DFT results

A sheet of Ge2TeSe was studied in LDA (remark: doubtful: it includes the strain energy of another functional's geometry), where its mixing enthalpy ΔH_mix with respect to GeSe and GeTe in the same 2D structure equals 10.35 meV per atom.
Within PET-OMAD-S (machine-learned potential), a freestanding sheet of ordered GeTe0.25Se0.75 is found to have a mixing enthalpy ΔH_mix with respect to GeSe and GeTe in the same 2D structure of 6.826 meV per atom.
Within PW91, a freestanding sheet of ordered GeTe0.75Se0.25 (remark: doubtful: it includes the strain energy of another functional's geometry) is found to have a mixing enthalpy ΔH_mix with respect to GeSe and GeTe in the same 2D structure of 7.515 meV per atom.